Calculated properties

Formula  Space group  Method  Mean Bader charge (Ti) [e]  Mean Bader charge (Co) [e]  Mean Bader charge (Ni) [e]
Ti2Co3Ni  R-3m  DFT (r2SCAN)  1.34  -0.61  -0.83